Simulation summary

At the MS-PBEl level, Nb substituting for Ta in titanium tantalum antimonide (Ti2TaSb) [P4_2/mmc, tetragonal] (sublattice concentration 1/8) (remark: doubtful: it includes the strain energy of another functional's geometry) shows an energy of substitution of -0.3 eV.